Simulation summary

Calculations on Ca₅Co₂Sc₂O₁₂ (calcium cobalt scandium oxide) [C2, monoclinic] with r2SCAN+U yield a Curie Weiss temperature of -2.3 K.